[r2SCAN with semicore states] amorphous InGaZnO4, Ga atom (bonded to 5 O at 1.93 to 1.97 Å), defect-free, quenched sample 4 (remark: such values missed their lab check; a learned potential made the glass): quadrupole coupling C_Q of ⁷¹Ga = 18.7 MHz